* HfCo2B2 (space group I4/mmm, No. 139): DFT-r2SCAN bulk modulus B0 262 GPa
* Na2Li2Sr2CaSi2N6 (space group Cm, No. 8): HSEsol calculated minimum direct band gap 3.49 eV, calculated Eg (with SOC) 3.19 eV, ρ_calc 3.48 g/cm^3, formation energy ΔEcp relative to the most competing phases 53 meV/atom
* Bi4Ge5OsO18 (space group P1, No. 1): r2SCANh calculated electronic band gap 2.20 eV
* Nd2Ni2Sn (space group Immm, No. 71): DFT-PBEsol volume 20.7 Å³ per atom
* CaPb2O3 (space group Pnma): r2SCAN+rVV10 volume 18.8 Å³ per atom
* ReCoNi2 (space group Cmcm, No. 63): DFT-r2SCAN volume 11.4 Å³ per atom
* ZnH(OH) (space group Cmc21): r2SCAN+rVV10 heat of formation -0.73 eV/atom
* CsTi2TaS6 (space group P63/mcm, No. 193): DFT-r2SCAN calculated electronic band gap 0.00 eV
* LiCa3ErO5 (space group P21, No. 4): DFT-r2SCAN (remark: 4f moments left out) net spin moment 0.00 μ_B/atom
* K4Hf3Ti9N16 (space group Pm), compare: mixture: DFT (LDA) volume V calculated within the local density approximation (LDA) 11.18 Å³ per atom, LDA formation energy -1.683 eV/atom
* Nb2S (space group Fmm2, No. 42): r2SCAN+D4 net spin moment 0.00 μ_B/atom
* SrO2 (space group I4/mmm, No. 139): r2SCAN0 heat of formation -2.06 eV/atom [experiment: formation enthalpy = -153.6 kcal/mol (298 K)]
* Mg2ZnO3 (space group Immm, No. 71): r2SCAN+rVV10 bulk modulus B0 178 GPa
* Li3B13N13 (space group Pm): r2SCAN+rVV10 net spin moment 0.00 μ_B/atom
* LaZn3Al2 (space group Cmmm, No. 65): DFT-r2SCAN ρ_calc 5.80 g/cm^3, formation energy ΔEcp relative to the most competing phases 65 meV/atom, cohesive energy Ec 2.96 eV/atom, electronic density of states at the Fermi level N(EF) 0.38 per eV per atom
* Bi2Mg23Hg8Te31 (space group Pm, No. 6): HSEsol net spin moment 0.00 μ_B/atom